Computed values

r²SCAN run on indium gallium antimonide In4Ga3Sb7 [No. 119], neutral In-site vacancy (site 2 of 2), 28-atom cell finished: average displacement of first-nearest-neighbor atoms away from the defect site = -0.377 Å, maximum host-atom displacement = 0.403 Å
r²SCAN run on intermetallic PtCu6 [No. 148], neutral Cu-site vacancy, 28-atom cell finished: average displacement of first-nearest-neighbor atoms away from the defect site = -0.019 Å, maximum host-atom displacement = 0.050 Å
r²SCAN run on intermetallic V3Al [No. 65], neutral vanadium-site vacancy (next to 14 V), 36-atom cell finished: average displacement of first-nearest-neighbor atoms away from the defect site = -0.036 Å, maximum host-atom displacement = 0.162 Å
r²SCAN run on niobium vanadium nitride Nb2VN3 [No. 155], neutral vanadium on the Nb site, 24-atom cell finished: average displacement of first-nearest-neighbor atoms away from the defect site = -0.035 Å, maximum host-atom displacement = 0.037 Å
r²SCAN run on In5Ga3As4Sb4 [No. 1], neutral Sb-site vacancy (site 4 of 4), 32-atom cell finished: average displacement of first-nearest-neighbor atoms away from the defect site = -0.295 Å, maximum host-atom displacement = 1.539 Å
r²SCAN run on intermetallic Ru3Co5 [No. 35], neutral Co-site vacancy (next to 8 Co and 4 Ru), 32-atom cell finished: average displacement of first-nearest-neighbor atoms away from the defect site = -0.018 Å, maximum host-atom displacement = 0.066 Å
HSE06 run on titanium platinum nickel silicide Ti3Pt2NiSi3 [No. 156], neutral Ni-site vacancy, 36-atom cell finished: average displacement of first-nearest-neighbor atoms away from the defect site = -0.067 Å, maximum host-atom displacement = 0.243 Å
r²SCAN run on cadmium mercury zinc sulfide CdHg6ZnS8 [No. 111], neutral S-site vacancy (next to 3 Hg and 1 Zn), 32-atom cell finished: average displacement of first-nearest-neighbor atoms away from the defect site = -0.287 Å, maximum host-atom displacement = 0.812 Å
HSE06 run on ordered Hf0.5Ti0.5O2 [No. 30], neutral O-site vacancy (next to 1 Hf and 2 Ti), 24-atom cell finished: average displacement of first-nearest-neighbor atoms away from the defect site = 0.050 Å, maximum host-atom displacement = 0.254 Å
r²SCAN run on Cs2Sr2AsSb [No. 99], neutral Cs-site vacancy (14-fold site), 24-atom cell finished: average displacement of first-nearest-neighbor atoms away from the defect site = -0.088 Å, maximum host-atom displacement = 0.363 Å
PBEsol run on CsLaIn2Br6 [R3], neutral Cs vacancy, 40-atom cell finished: average displacement of first-nearest-neighbor atoms away from the defect site = 0.084 Å, maximum host-atom displacement = 0.461 Å
r²SCAN run on Ti4VAl2C3 [R3m], neutral C vacancy (site 2 of 3), 40-atom cell finished: average displacement of first-nearest-neighbor atoms away from the defect site = 0.065 Å, maximum host-atom displacement = 0.067 Å
r²SCAN run on Si3As4 [No. 215], neutral Si on the As site, 56-atom cell finished: average displacement of first-nearest-neighbor atoms away from the defect site = -0.039 Å, maximum host-atom displacement = 0.074 Å
r²SCAN+rVV10 run on TaWSe3Te [Imm2], neutral Te-on-Se antisite (site 2 of 3), 24-atom cell finished: average displacement of first-nearest-neighbor atoms away from the defect site = 0.048 Å, maximum host-atom displacement = 0.061 Å
r²SCAN run on intermetallic TiPdPb [No. 216], neutral Ti on the Pd site, 24-atom cell finished: average displacement of first-nearest-neighbor atoms away from the defect site = 0.038 Å, maximum host-atom displacement = 0.079 Å
r²SCAN run on sodium yttrium thallium bromide Na2YTlBr6 [No. 146], neutral Br-site vacancy (site 1 of 2), 40-atom cell finished: average displacement of first-nearest-neighbor atoms away from the defect site = -0.216 Å, maximum host-atom displacement = 1.100 Å